Calculated properties

r2SCAN+rVV10 predicts that K₃Y₂USe₆ (space group C2/m) has an electron DOS effective mass of 0.79 m_e, a 300 K effective density of conduction-band states NC of 1.8e+19 cm⁻³, an E(next same-spin CB) − E(lowest CB) of 0.36 eV, an absolute energy difference between the majority- and minority-spin conduction band edges of 0.16 eV, a valence-band hole effective mass of 10 m_e and a hole density-of-states effective mass of 7.7 m_e.